DFT results

Crystal; Symmetry; System; Method; Remark; Defect formation energy [eV]
InGa5PAs5; Pm; neutral Ga vacancy (site 3 of 5), 24-atom cell, from the pure elements; HSE06; doubtful: it includes the strain energy of another functional's geometry; 4.36
copper zinc tin sulfide Cu2ZnSnS4; P-42c; neutral interstitial Zn, 32-atom supercell, elemental reference states; PBEsol+D3(BJ); doubtful: it includes the strain energy of another functional's geometry; 1.51
Sc8C3Se4O; R-3m; neutral Sc vacancy (next to 2 C and 1 O), 32-atom cell, from the pure elements; optB88-vdW; doubtful: it includes the strain energy of another functional's geometry; 3.52
Sn6GeSi5; P3m1; neutral Sn vacancy (site 3 of 6), 36-atom cell, from the pure elements; LDA; doubtful: it includes the strain energy of another functional's geometry; 0.78